DFT results

In2AlN3 (P3m1), neutral In vacancy (site 2 of 4), 36-atom cell by r2SCAN -> average nearest-neighbor outward relaxation at the defect site 0.147 Å, maximum host-atom displacement Δr_max 0.168 Å
BaPtIn3 (P4/nmm), neutral In vacancy (next to 4 Pt), 30-atom cell by r2SCAN -> average nearest-neighbor outward relaxation at the defect site 0.091 Å, maximum host-atom displacement Δr_max 0.157 Å
YTi₂Pd₉ (P4/mmm), neutral Y on the Pd site (site 3 of 4), 24 atoms per supercell by r2SCAN -> average nearest-neighbor outward relaxation at the defect site 0.049 Å, maximum host-atom displacement Δr_max 0.077 Å
RuRhPt₆ (P4/mmm), neutral Rh monovacancy, 32 atoms per supercell by r2SCAN -> average nearest-neighbor outward relaxation at the defect site -0.036 Å, maximum host-atom displacement Δr_max 0.053 Å
Sb₆Se₂Te₇ (Cm), neutral Sb monovacancy (site 3 of 6), 45 atoms per supercell by r2SCAN+D3(BJ) -> average nearest-neighbor outward relaxation at the defect site 0.068 Å, maximum host-atom displacement Δr_max 0.509 Å
Au₃Zn₁₃ (Amm2), neutral Au on the Zn site (site 4 of 7), 32 atoms per supercell by r2SCAN -> average nearest-neighbor outward relaxation at the defect site 0.033 Å, maximum host-atom displacement Δr_max 0.103 Å
ZrPd₂Ag (P4/mmm), neutral Zr on the Pd site, 32 atoms per supercell by r2SCAN -> average nearest-neighbor outward relaxation at the defect site 0.065 Å, maximum host-atom displacement Δr_max 0.093 Å
MgMnBi₂S₄Br₂ (C2/m), neutral Br monovacancy, 30 atoms per supercell by r2SCAN (remark: not the ground state) -> average nearest-neighbor outward relaxation at the defect site 0.284 Å, maximum host-atom displacement Δr_max 0.287 Å
Ta₂MoCo₈Ni (P3m1), neutral Co monovacancy (next to 12 Co, 3 Mo and 1 Ta), 36 atoms per supercell by r2SCAN -> average nearest-neighbor outward relaxation at the defect site 0.006 Å, maximum host-atom displacement Δr_max 0.053 Å
Cd2HgS3 (Cm), neutral S vacancy (site 4 of 6), 36-atom cell by PBEsol -> average nearest-neighbor outward relaxation at the defect site -0.292 Å, maximum host-atom displacement Δr_max 0.757 Å
titanium monotelluride (P4/nmm), neutral Ti on the Te site, 32 atoms per supercell by r2SCAN+D3(BJ) -> average nearest-neighbor outward relaxation at the defect site -0.013 Å, maximum host-atom displacement Δr_max 0.157 Å
TaNb₆Pd (I4/mmm), neutral Pd on the Ta site, 32 atoms per supercell by r2SCAN -> average nearest-neighbor outward relaxation at the defect site 0.007 Å, maximum host-atom displacement Δr_max 0.054 Å
Pb6CdTe7 (I4/mmm), neutral Pb vacancy (site 3 of 3), 28-atom cell by PBEsol -> average nearest-neighbor outward relaxation at the defect site -0.026 Å, maximum host-atom displacement Δr_max 0.186 Å
Nb₂WVS₈ (Pmm2), neutral vanadium on the Nb site (site 1 of 2), 24 atoms per supercell by rVV10 -> average nearest-neighbor outward relaxation at the defect site -0.064 Å, maximum host-atom displacement Δr_max 0.066 Å
Y₃Zn₉Al₂ (C2/m), neutral Y on the Al site, 28 atoms per supercell by r2SCAN -> average nearest-neighbor outward relaxation at the defect site 0.123 Å, maximum host-atom displacement Δr_max 0.218 Å
AuAg₁₂Sn₃ (Amm2), neutral Au on the Ag site (site 1 of 7), 32 atoms per supercell by r2SCAN -> average nearest-neighbor outward relaxation at the defect site 0.001 Å, maximum host-atom displacement Δr_max 0.034 Å